[r²SCAN+rVV10] ZrO₂:In (12.5 cat%) in the monoclinic P21/c phase with compensating V_O on 3.12% of sites, σ = 0, single SQS configuration, Zr₂₈In₄O₆₂: mean Born effective charge of In = 3.60 e, mean Born effective charge of Zr = 5.21 e, mean Born effective charge of O = -2.59 e
[r²SCAN+rVV10] polar orthorhombic (Pca21) ZrO₂ with In on 6.25% of the cation sites and compensating vacancies on 1.56% of the O sites, (001) film, -2% biaxial strain, one Zr₃₀In₂O₆₃ SQS: mean Born effective charge of In = 3.65 e, mean Born effective charge of Zr = 5.35 e, mean Born effective charge of O = -2.66 e
[r²SCAN+rVV10] monoclinic HfO₂, space group P21/c, with In on 6.25% and Nb on 6.25% of cation sites, σ = 0, single SQS configuration, Hf₂₈In₂Nb₂O₆₄: mean Born effective charge of In = 3.67 e, mean Born effective charge of Hf = 5.16 e, mean Born effective charge of Nb = 6.19 e, mean Born effective charge of O = -2.57 e
[r²SCAN+rVV10] ZrO₂:In (6.25 cat%) in the monoclinic P21/c phase with compensating V_O on 1.56% of sites, σ = 0, single SQS configuration, Zr₃₀In₂O₆₃: mean Born effective charge of In = 3.56 e, mean Born effective charge of Zr = 5.27 e, mean Born effective charge of O = -2.62 e
[r²SCAN+rVV10] HfO₂:In (6.25 cat%) in the monoclinic P21/c phase with compensating V_O on 1.56% of sites, in-plane lattice fixed to the polar phase's (001) plane at -2% biaxial strain, most stable orientation of this phase, one Hf₃₀In₂O₆₃ special quasirandom structure: mean Born effective charge of In = 3.50 e, mean Born effective charge of Hf = 5.12 e, mean Born effective charge of O = -2.55 e
[r²SCAN+rVV10] polar orthorhombic (Pca21) HfO₂ with In on 12.5% of the cation sites and compensating vacancies on 3.12% of the O sites, σ = 0, single SQS configuration, Hf₂₈In₄O₆₂: mean Born effective charge of In = 3.55 e, mean Born effective charge of Hf = 5.13 e, mean Born effective charge of O = -2.55 e